Computed values

PBEsol (partly with r²SCAN force constants) + T-matrix and Boltzmann transport gives the Ir_C defect in 4H-SiC in P63mc, hexagonal (4H polytype, quasi-cubic (k) C site, charge -1, Ir relaxed off the site, no free-carrier scattering, averaged over directions) (remark: the same calculation in r2SCAN missed its lab check on dopants that give free carriers; the defect's scattering is probably a little low; rough, as it's largely extrapolated to long waves; from a small supercell, whose images affect the defect strongly) a κ_lat(300 K) at a defect concentration of 1×10²¹ cm⁻³ of 28.9 W/m·K.
PBEsol (partly with r²SCAN force constants) + T-matrix and Boltzmann transport predicts that the Sr_Ga defect in rhombohedral GaInZnO4 in R3m, rhombohedral (ordered model, charge -1, no free-carrier scattering, 1e20 defects/cm³) (remark: the same calculation in r2SCAN missed its lab check on dopants that give free carriers; the defect's scattering is probably a little low; the real, disordered material conducts heat much less well) has a κ_lat perpendicular to c at room temperature of 19.2 W/m·K and a lattice thermal conductivity along the c axis at room temperature of 13.7 W/m·K.